Simulation summary

| Formula | Symmetry | System | Functional | Result |
|---|---|---|---|---|
| Mg-doped AlN (10^16 cm⁻³) grown at 960 °C with an anion share of 1 | - | - | Our DFT code (r2SCAN) | Fermi level position at 300 K 0.282 eV; acceptor binding energy 0.309 eV; supersaturation Δμ -0.922 eV |
| NV⁻ in diamond with side Si and back Si at (+0.6, +0.6, 0)% strain | - | - | VASP (PBE) | longitudinal zero-field splitting 2923 MHz; non-axial zero-field splitting parameter E 616 MHz; ¹³C isotropic hyperfine constant a at the C1 site 143 MHz; ¹³C dipolar hyperfine coupling b at C1 14.1 MHz |
| gadolinium ruthenium boride (Gd2Ru5B4) | Fmmm, orthorhombic | - | DFT-r2SCAN | maximum atomic magnetic moment μ_max 7.10 Bohr magnetons; saturation magnetic polarisation Js 1.03 T; absolute value of the spin polarization at EF 2 %; energy by which FM order is favored over the best competing order 5 meV per magnetic atom |
| alpha-sodium molybdate | - | - | DFT-r2SCAN | self-trapping energy EST for electrons 0.94 eV; energy of the self-trapped electron level below the conduction band edge 2.07 eV; depth of the small electron polaron state localised on molybdenum 2.07 eV |
| barium cerium nitride (BaCeN2) | P63/mmc, hexagonal | (11-20) surface | r2SCAN+rVV10 | surface formation energy 1.0 J/m2 |
| Si: the Si(001) surface with 1 As, 1 P, 1 Si and 2 H added, structure f8aaca | - | - | Our DFT code (PBEsol) | energy referenced to the starting point -0.08 eV |
| Pt2B2O(1 1 4) | I4/mmm, tetragonal | - | DFT-PBE | surface formation energy 1.3 J/m2 |
| Sc4O4SeS | P2/m, monoclinic | - | DFT-HSE06 | calculated band gap 2.6 eV |